Relaxed structures from a DFT study of these cases:
- perovskite BaTiO3 with 1 Bi for Ba and 1 Sc for Ti in 8 formula units; one quasi-random cell, stress-free
- perovskite BiScO3; stress-free

They can include metastable forms, forms that only their symmetry keeps from distorting, and reference structures, such as a clean host or a free molecule. Many lattices were held, and may come from another functional. Learned potentials proposed many of the starting structures, and made any amorphous part.

A crystal, started in the perovskite structure (7 Ba, 1 Bi, 24 O, 1 Sc and 7 Ti atoms), loosely relaxed in PBEsol with the lattice free:
40
Lattice="7.9621 -0.0037 0.0048 -0.0038 7.9529 0.0113 0.0047 0.0112 8.1245" pbc="T T T"
O 1.986 1.973 0.108
O 5.984 1.991 0.131
O 5.999 5.977 0.119
Ti 2.028 2.029 1.932
Ti 5.928 2.015 1.942
Ti 5.924 5.906 1.941
Sc 2.009 5.949 2.015
O 3.989 1.958 2.075
O 1.945 3.892 2.085
O 6.004 3.975 2.084
O 4.07 6.014 2.092
O 6.061 0.033 2.181
O 1.862 0.078 2.199
O 7.939 1.902 2.186
O 7.891 6.099 2.201
Bi 7.93 7.945 3.536
Ba 3.954 3.979 4.105
Ba 7.957 3.973 4.076
Ba 3.954 7.939 4.085
O 2 2.009 4.158
O 5.972 2.001 4.152
O 1.998 5.984 4.187
O 5.995 5.991 4.155
Ti 1.915 1.93 5.973
Ti 5.948 1.93 5.973
Ti 5.946 5.948 5.978
O 2.032 0.057 6.145
O 4.03 2.021 6.144
O 2.009 4.006 6.134
O 5.998 4.019 6.141
Ti 1.898 5.947 6.071
O 4.053 5.992 6.129
O 5.978 0.045 6.165
O 0.024 2.042 6.166
O 0.016 5.973 6.155
Ba 3.964 3.996 8.022
Ba 7.96 7.952 8.032
Ba 0.007 3.986 8.062
O 2.001 5.999 8.092
Ba 3.97 7.944 8.057

A crystal, started in the perovskite structure (Ba7BiScTi7O24), relaxed in PBEsol with the lattice free:
{"group": "R3m", "cell": {"a": 11.302, "c": 13.951}, "sites": [["Ba", "3a", 0, 0, 0.5045], ["Ba", "9b", 0.0043, 0.5022, 0.5012], ["Ba", "9b", 0.1685, 0.3369, 0.3343], ["Bi", "3a", 0, 0, 0.0327], ["O", "9b", 0.0803, 0.1606, 0.1488], ["O", "9b", 0.0852, 0.1703, 0.6595], ["O", "9b", 0.1663, 0.0831, 0.8243], ["O", "9b", 0.176, 0.088, 0.3305], ["O", "18c", 0.0832, 0.4124, 0.1614], ["O", "18c", 0.0875, 0.4179, 0.6601], ["Sc", "3a", 0, 0, 0.254], ["Ti", "3a", 0, 0, 0.7594], ["Ti", "9b", 0.1688, 0.3376, 0.5913], ["Ti", "9b", 0.1716, 0.3431, 0.0865]]}

A crystal, started in the perovskite structure (Ba7BiScTi7O24), relaxed in r2SCAN+rVV10 with the lattice free:
{"group": "R3m", "cell": {"a": 11.341, "c": 13.997}, "sites": [["Ba", "3a", 0, 0, 0.5042], ["Ba", "9b", 0.0044, 0.5022, 0.5009], ["Ba", "9b", 0.1684, 0.3367, 0.3338], ["Bi", "3a", 0, 0, 0.0339], ["O", "9b", 0.0801, 0.1602, 0.1486], ["O", "9b", 0.0855, 0.171, 0.6594], ["O", "9b", 0.1658, 0.0829, 0.8245], ["O", "9b", 0.1759, 0.088, 0.3309], ["O", "18c", 0.0834, 0.4119, 0.1612], ["O", "18c", 0.0879, 0.4178, 0.6601], ["Sc", "3a", 0, 0, 0.2543], ["Ti", "3a", 0, 0, 0.7601], ["Ti", "9b", 0.1689, 0.3378, 0.5916], ["Ti", "9b", 0.1716, 0.3432, 0.0865]]}

A crystal, started in the perovskite structure (Ba7BiScTi7O24), relaxed in LDA with the lattice free:
{"group": "R3m", "cell": {"a": 11.19, "c": 13.792}, "sites": [["Ba", "3a", 0, 0, 0.5037], ["Ba", "9b", 0.0041, 0.5021, 0.5006], ["Ba", "9b", 0.1682, 0.3364, 0.3338], ["Bi", "3a", 0, 0, 0.0305], ["O", "9b", 0.0803, 0.1606, 0.1491], ["O", "9b", 0.0847, 0.1695, 0.6603], ["O", "9b", 0.1669, 0.0834, 0.8251], ["O", "9b", 0.176, 0.088, 0.3306], ["O", "18c", 0.0829, 0.4129, 0.1622], ["O", "18c", 0.0875, 0.4185, 0.6608], ["Sc", "3a", 0, 0, 0.2533], ["Ti", "3a", 0, 0, 0.7577], ["Ti", "9b", 0.1687, 0.3374, 0.5898], ["Ti", "9b", 0.171, 0.3419, 0.0859]]}
